At the r²SCAN level, Zr2TiAu in P4/mmm (-0.8% biaxial strain in the (100) plane) shows a lowest optical phonon at the zone centre (negative if imaginary) of 89.43 cm⁻¹.
At the r2SCAN+D3(BJ) level, MoTiReS6 in P3m1 shows a lowest optical phonon at the zone centre (negative if imaginary) of 26.73 cm⁻¹.
According to PET-OMat-S+D3(BJ) (machine-learned potential), Ca2SrS3 in P-3m1 has a lowest optical phonon at the zone centre (negative if imaginary) of 107.3 cm⁻¹, a mean lattice thermal conductivity at 300 K of 9.414 W/(m K), a lattice thermal conductivity across the c axis at 300 K of 10.32 W/(m K), a lattice thermal conductivity along the c axis at 300 K of 7.597 W/(m K) and a mean lattice thermal conductivity at 300 K with a single isotope of each element of 9.698 W/(m K).
At the r²SCAN level, SrH2SnO2BrCl in Cm shows a lowest optical phonon at the zone centre (negative if imaginary) of 58.36 cm⁻¹, a mean electronic relative permittivity of 3.620 and a long-wavelength refractive index (mean over directions) of 1.903.
At the vdW-DF-cx level, L12 SnNi3 in Pm-3m shows a lowest optical phonon at the zone centre (negative if imaginary) of 144.9 cm⁻¹.
According to r²SCAN, Zn6S3Se2Te in P3m1 (under biaxial strain of -0.75% in the (0001) plane) has a lowest optical phonon at the zone centre (negative if imaginary) of 32.30 cm⁻¹.
At the BEEF-vdW level, Ti2HfSiC4 in P3m1 shows a lowest optical phonon at the zone centre (negative if imaginary) of 70.82 cm⁻¹.
At the r²SCAN level, Co3CdN in Pm-3m shows a lowest optical phonon at the zone centre (negative if imaginary) of 157.2 cm⁻¹.
At the GGA-PBEsol level, ilmenite-type SnZnO3 in R-3 (under biaxial strain of -3% in the (0001) plane) shows a lowest optical phonon at the zone centre (negative if imaginary) of 122.3 cm⁻¹, a mean electronic relative permittivity of 4.687, a long-wavelength refractive index (mean over directions) of 2.165 and a birefringence (extraordinary less ordinary index) of -0.038.
At the GGA-PBEsol level, MoNa2O2S2 in C2/c (remark: doubtful: it relaxed to a cell whose proportions differ from the given one's by over 8%) shows a lowest optical phonon at the zone centre (negative if imaginary) of 18.58 cm⁻¹, a mean electronic relative permittivity of 4.114 and a long-wavelength refractive index (mean over directions) of 2.028.
At the r²SCAN level, Ni5V in Cmmm shows a lowest optical phonon at the zone centre (negative if imaginary) of 181.3 cm⁻¹.
At the r2SCAN+rVV10 level, VTe2 in P-3m1 shows a lowest optical phonon at the zone centre (negative if imaginary) of 103.0 cm⁻¹.